HISS predicts that interstitial hydrogen close to the interface of o-HfO$_2$(100) with amorphous SiO$_2$ (1.9 Å into the amorphous SiO2 from interface 1, bonded to 1 O at charge +1, bonded to 1 Si at charge -1) (remark: one site in one model; its depth differs with its charge; the same calculation in HSE06 missed its lab check) has a transition level above valence band of orthorhombic HfO2 (+1/-1) of 4.82 eV.

r2SCAN meta-GGA gives V_O near the interface of orthorhombic HfO$_2$ with its (100) face on amorphous Al$_2$O$_3$ (5.9 Å into the orthorhombic HfO2 from interface 1, at a site bonded to 3 Hf) (remark: one site in one model; the same calculation in HSE06 missed its lab check) a transition level above valence band of orthorhombic HfO2 (0/-2) of 4.39 eV.